{"compound": "Eu(NO3)3", "space_group": "P21/c", "method": "r2SCAN+rVV10", "bulk modulus B [GPa]": 24}